Ca₃Ga₂O₆(101) surface (space group I4/mmm, no. 139), d_slab = 3.7 Å
functional: r²SCAN+D3(BJ)-ATM
E_vac − E_VBM: 5.84 eV

Zr₄AlAs (space group P4/mcc, no. 124), neutral Zr vacancy defect, supercell of 24 atoms
functional: hybrid DFT (HSE06)
density of states within about 0.4 eV of the Fermi energy: 0.622 states/eV per atom